[HSE06 on r²SCAN geometries] amorphous InZnO_x (In/Zn = 1/3), Zn atom (neighbours O at 1.87, 1.92, 2.03 and 2.48 Å; nearest metal In at 2.77 Å; 2.54 Å from the defect) at an O vacancy (charge +2; the missing O was bonded to 4 Zn; nearest metals Zn at 2.2 Å, Zn at 2.4 Å, Zn at 2.5 Å, Zn at 2.8 Å and Zn at 3.5 Å) (remark: such values missed their lab check; a learned potential made the glass; the sign means little, as η is near 1): ⁶⁷Zn quadrupole coupling constant (C_Q) = 40.7 MHz, electric field gradient asymmetry parameter = 0.92
[HSE06 on r²SCAN geometries] amorphous GaZnO_x (Ga/Zn = 1/5), Zn atom (bonded to 4 O; 2.52 Å from the defect) at an O vacancy holding one H (charge +1; as H on metal; the missing O was bonded to 1 Ga and 3 Zn; nearest metals Ga at 1.8 Å, Zn at 2.0 Å, Zn at 2.5 Å, Zn at 2.7 Å and Ga at 3.2 Å) (remark: such values missed their lab check; a learned potential made the glass): ⁶⁷Zn quadrupole coupling constant (C_Q) = 29.2 MHz
[r2SCAN] amorphous GaZnO_x (Ga/Zn = 2/1), Zn atom (bonded to 4 O; 2.70 Å from the defect) at an O vacancy holding two H (charge +2; as one H on metal and a hydroxyl; the missing O was bonded to 2 Ga and 1 Zn; nearest metals Ga at 1.7 Å, Zn at 2.0 Å, Ga at 2.5 Å, Zn at 2.9 Å and Ga at 3.1 Å) (remark: such values missed their lab check; a learned potential made the glass; includes a lasting rearrangement of the glass): ⁶⁷Zn quadrupole coupling constant (C_Q) = 21.4 MHz, electric field gradient asymmetry parameter = 0.73
[r2SCAN] amorphous InZnO_x (In/Zn = 1/1), Zn atom (bonded to 4 O; 3.82 Å from the defect) at an O vacancy holding one H (charge +1; as H on metal; the missing O was bonded to 1 In and 2 Zn; nearest metals Zn at 1.8 Å, Zn at 1.9 Å, In at 2.4 Å, In at 3.4 Å and Zn at 3.5 Å) (remark: such values missed their lab check; a learned potential made the glass): ⁶⁷Zn quadrupole coupling constant (C_Q) = 17.3 MHz, electric field gradient asymmetry parameter = 0.58